Computed values

1. adsorbed CH3N(C)CH2 on Ru(0001): optB88-vdW//rev-vdW-DF2 (remark: the same calculation in rev-vdW-DF2 missed its lab check) formation energy (against CH4(g), NH3(g) and H2(g)) 2.53 eV
2. SiHBr on (110)-oriented tetragonal MoSi2 with a mixed Mo/Si terminating layer: rev-vdW-DF2 (remark: this method missed its lab check; some starts fell apart, so it may be short-lived) formation energy (against SiH4(g), HBr(g) and H2(g)) -1.92 eV